Simulation summary

GGA-PBEsol gives AgIn4AuSn4 intermetallic (C2, monoclinic) ((010) plane strained biaxially by +2.4%, remaining dimensions unchanged) (remark: doubtful) a density of electronic states g(E) within roughly 0.2 eV on either side of the Fermi level of 0.479 states/eV per atom and an elastic strain energy of 10.16 meV atom⁻¹. RPBE gives SiGe5N8 (Pm, monoclinic) a theoretical E_gap of 2.73 eV.